Simulation summary

Within r²SCAN+U, Fr₂AgFeF₆ [Fm-3m, #225] is found to have a ΔE to next CB (same spin) of 0.00 eV, a m_h of 1.6 m_0, a m_dh* of 2.9 m_0, a N_v at 300 K of 1.2e+20 cm^-3 and an energy separation to the next valence band of the same spin of 0.20 eV.

Li₄SrCu₃F₁₂ [Im-3, #204] was studied in r²SCAN, where its ΔE to next CB (same spin) equals 0.00 eV, its energy separation to the opposite-spin conduction band minimum equals 3.34 eV, its m_h equals 34 m_0, its m_dh* equals 19 m_0, its N_v at 300 K equals 2.1e+21 cm^-3 and its energy separation to the next valence band of the same spin equals 0.00 eV.

LiGdBr4 [I41/a] was studied in r²SCAN+rVV10, where its ΔE to next CB (same spin) equals 0.00 eV, its energy separation to the opposite-spin conduction band minimum equals 1.05 eV, its m_h equals 2.2 m_0, its m_dh* equals 4.7 m_0, its N_v at 300 K equals 2.5e+20 cm^-3 and its energy separation to the next valence band of the same spin equals 0.00 eV.